Computed values

SCAN run on Ga2Sb (space group P63/mmc), +2.4% uniaxial strain along [0001] (remark: doubtful) finished: strain energy per atom = 2.007 meV/atom
rev-vdW-DF2 run on CsAlS2 (space group C2/c), under uniaxial strain of +2.4% in the [010] direction, other dimensions fixed finished: strain energy per atom = 1.373 meV/atom, uniaxial normal stress (compression negative) = 0.580 GPa
PBEsol+D3 run on KHS (potassium hydrosulfide) (space group P2_1/m), biaxially strained by +2.4% in the (001) plane finished: strain energy per atom = 2.592 meV/atom, direction-averaged in-plane stress σip (positive for tension) = 0.833 GPa
SevenNet-l3i5 (machine-learned potential) run on ordered HfPtZn0.5Hg0.5 (space group C2/m), biaxially strained by +0.8% in the (001) plane finished: strain energy per atom = 1.091 meV/atom, direction-averaged in-plane stress σip (positive for tension) = 1.201 GPa
PET-MAD-S 1.6 (machine-learned potential) run on Ta2W4Mo (space group R-3m), -0.8% uniaxial strain along [0001] finished: strain energy per atom = 0.849 meV/atom, uniaxial normal stress (compression negative) = -2.086 GPa
PET-OMat-S+D3(BJ) (machine-learned potential) run on Sr4Sb2O (space group I4mm), +2.4% (001) biaxial strain, out-of-plane dimension fixed finished: strain energy per atom = 11.17 meV/atom, direction-averaged in-plane stress σip (positive for tension) = 2.346 GPa
MACE-MPA-0+D3(BJ) (machine-learned potential) run on SrCaNI (space group P-3m1), -1.5% (0001) biaxial strain, out-of-plane dimension fixed finished: strain energy per atom = 4.941 meV/atom, direction-averaged in-plane stress σip (positive for tension) = -2.255 GPa
SevenNet-0+D3(BJ) (machine-learned potential) run on BeCd2Te3 (space group P3m1), +2.4% biaxial strain in the (0001) plane finished: strain energy per atom = 7.323 meV/atom, direction-averaged in-plane stress σip (positive for tension) = 1.622 GPa